Simulation summary

Q: What does SCAN give for Nb5CuAl4 (P4/mmm)?
A: The N(E) within ~0.2 eV of EF is 0.562 states/eV per atom.

Q: What does HSE06 hybrid DFT give for TiIr (P4/mmm) (+3.6% shear strain between [001] and [100])?
A: The N(E) within ~0.2 eV of EF is 0.588 states/eV per atom, the mean Fermi speed is 5.734 10⁵ m/s, the ΔE vs. the undeformed cell is 4.517 meV/atom and the shear stress τ is 2.885 GPa.